Simulation summary

Calculations on Sc2TiPtN (scandium titanium platinum nitride) (P4/mmm) with DFT (r2SCAN) yield a resistivity times mean free path along worst axis of 36.5 ×10⁻¹⁶ Ω m².
With r2SCAN+U, we obtain for K2MnV4O12 (potassium manganese vanadium oxide) (P2_1/c) an electron mass (at 12° from c) of 3.2 m_e, an electron mass (at 12° from the normal to the bc plane) of 4.3 m_e and an electron mass (along b) of 16 m_e.
Calculations on AlCuGeSe4 (I-4) with DFT (r2SCAN) yield an elastic constant (C16) of 0.1 GPa.
Calculations on the Sr-In-Bi compound SrIn2Bi (P4/mmm) with r2SCAN+rVV10 yield an interband ε2 (0.5 eV) of 103, an interband ε2 (0.75 eV) of 81, an interband ε2 (1 eV) of 51, an interband ε2 (1.25 eV) of 28, an interband ε2 (1.5 eV) of 24 and an interband ε2 (2 eV) of 14.
Calculations on Li-natrolite (Li2Al2Si3O10·2H2O) with DFT (r2SCAN) yield an elastic constant (C11) of 52.0 GPa, an elastic constant (C12) of 35.9 GPa, an elastic constant (C13) of 26.1 GPa, an elastic constant (C22) of 78.9 GPa, an elastic constant (C23) of 22.8 GPa and an elastic constant (C33) of 101 GPa.
With DFT (r2SCAN), we obtain for the Ag-Zn-Ga compound Ag5ZnGa8 (I-4) an interband ε2 (3 eV) of 9.0 and an interband ε2 (5 eV) of 3.3.
Calculations on NpRu2RhB2 (neptunium ruthenium rhodium boride) (Cmmm) with DFT (r2SCAN) yield a mean Bader charge (Np) of 1.31 e, a mean Bader charge (Ru) of -0.25 e, a mean Bader charge (Rh) of -0.38 e and a mean Bader charge (B) of -0.21 e.
With DFT (r2SCAN), we obtain for TaIrSi (P21/m) a reflectance (450 nm) of 51 %, a reflectance (550 nm) of 54 %, a reflectance (633 nm) of 53 % and a reflectance (650 nm) of 54 %.